DFT results

Task: estimate the HSE06 + one-dimensional multiphonon theory result for Mg on Zn's site next to a vacancy of Zn in InGaZnO4 (space group P2/m) (with its cations ordered, net spin 1 μB at charge -1 and 0 μB at charge -2) (remark: one charge is never the lowest (negative U); the carrier changes its orbital on the way; from an extrapolated curve; near or past the s-wave limit, so it only shows fast capture; such values missed their lab check badly, and real capture can be far faster).
Answer: direct non-radiative multiphonon capture cross-section for holes at 300 K, defect initially in charge state -2 7.4e-13 cm², direct non-radiative multiphonon capture cross-section for holes at 150 K, defect initially in charge state -2 1.5e-12 cm², direct non-radiative multiphonon capture cross-section for holes at 450 K, defect initially in charge state -2 4.8e-13 cm², nonradiative hole capture coefficient at 300 K, direct multiphonon emission, for a centre initially in charge state -2 6e-06 cm³/s and apparent activation energy E_σ for hole capture at charge -2, from the cross-section near 300 K -0.03 eV

Q: What does HISS + one-dimensional multiphonon theory with HSE06 coupling give for P on Si's site next to P on Si's site in beta-Si3N4 (space group P63/m) (net spin 1 μB at charge +1 and 0 μB at charge 0, in a metastable form at charge +1) (remark: it has rearranged away from the named sites; one charge is never the lowest (negative U); from an extrapolated curve; such values missed their lab check badly, and real capture can be far faster)?
A: The direct non-radiative multiphonon capture cross-section for holes at 300 K, defect initially in charge state 0 is 1.2e-17 cm².

Q: What does HISS + one-dimensional multiphonon theory with HSE06 coupling give for the Zn–In complex (Zn_{Ga}–In_{Ga}) in wurtzite GaN (net spin 1 μB at charge 0 and 0 μB at charge -1) (remark: the carrier changes its orbital on the way; from an extrapolated curve; near or past the s-wave limit, so it only shows fast capture; such values missed their lab check badly, and real capture can be far faster)?
A: The direct non-radiative multiphonon capture cross-section for holes at 300 K, defect initially in charge state -1 is 9.9e-14 cm².

Task: estimate the HISS + one-dimensional multiphonon theory with HSE06 coupling result for Ag at the Hf position (Ag_{Hf}) in HfZrO4 (space group Pc, No. 7) (net spin 0 μB at charge -1 and 1 μB at charge -2) (remark: the host also self-traps holes; other routes probably dominate; depends on where the coupling is taken; such values missed their lab check badly, and real capture can be far faster).
Answer: direct non-radiative multiphonon capture cross-section for holes at 300 K, defect initially in charge state -2 1.4e-17 cm²